crystal & symmetry & case & functional & remark & Seebeck coefficient at 900 K (doping 1e+18 per cm³) [μV/K] & Seebeck coefficient at 900 K (doping 1e+19 per cm³) [μV/K] & Seebeck coefficient at 900 K (doping 1e+20 per cm³) [μV/K] & Seebeck coefficient at 900 K (doping 1e+21 per cm³) [μV/K] \\
\hline
calcium ferrite-type magnesium aluminium oxide & - & holes & HSE06 + spin-orbit coupling & - & 850 & 651 & 453 & 255 \\
Ga(IO3)3 (gallium(III) iodate) & P6_3 & electrons & HSE06 + spin-orbit coupling & - & -724 & -526 & -329 & -138 \\
BiBa2O4 & P1 & holes & r²SCAN + spin-orbit coupling & The undoped crystal's own electrons and holes change the coefficient by 10 μV/K or more up to 10¹⁹ per cm³ at 300 K, up to 10²⁰ at 600 K and up to 10²⁰ at 900 K, and the second set's often at heavier doping and lower temperature too. Those values, of which some even have their sign reversed, hang on the gap, and on giving electrons and holes the same relaxation time. r2SCAN usually makes a gap too narrow. HSE06 gives these bands a gap of 0.59 eV & -95 & -76 & 92 & 62 \\
Zr3Sr2O8 & C2/m & electrons & HSE06 + spin-orbit coupling & - & -702 & -504 & -310 & -143 \\